DFT results

An N atom (in C8H24N4Ta; bonded to 2 C and Ta; one of 2 alike) of the adsorbed product of the step O-H* + Ta(NMe2)5 → O-Ta(NMe2)4* + HNMe2 on hydroxylated monoclinic HfO2(001), with 7.6 bridging OH per nm² (coverage 0.95 per nm²) was studied in r²SCAN ΔSCF on r²SCAN+rVV10 geometries (remark: not checked against measurements; the product may have lower forms), where its nitrogen 1s core-level binding-energy shift relative to N bonded to 2 C and Ta in gaseous Ta[N(CH3)2]5, mean of 5 atoms of this kind equals -0.07 eV, its ΔBE_initial(N 1s) vs. N bonded to 2 C and Ta in gas-phase Ta(NMe2)5, 5-atom mean equals 0.88 eV and its final-state (screening) part of the N 1s shift relative to N bonded to 2 C and Ta in gaseous Ta(NMe2)5, a mean over 5 such atoms equals -0.95 eV.